Compound; Space group; Functional; H adsorption energy (r2SCAN) [eV]; r2SCAN Ead(CO) [eV]; Difference in adsorption energy (H minus CO) at the r2SCAN level [eV]
Gd3Ni6Ga2(110); Im-3m, no. 229; DFT-r2SCAN; -1.011; -2.48; 1.47